* Mg2AuSn in P4/mmm, (110) surface, 6.9 Å thin film: r²SCAN+rVV10 E_vac − EF 4.19 eV
* La3AlS6 in R3: HSE06 heat of formation -1.98 eV/atom